DFT results

| Crystal | Symmetry | Method | Result |
|---|---|---|---|
| ordered Ga0.5Al0.5N | P3m1, trigonal | hybrid DFT (HSE06) | assured hole DOS mass mdh calculated with the HSE06 hybrid functional 2.19 m0 |
| BiSe2 | C2/m | hybrid DFT (HSE06) | assured hole DOS mass mdh calculated with the HSE06 hybrid functional 0.61 m0; mean intralayer hole effective mass with the HSE06 hybrid functional 0.203 m0 |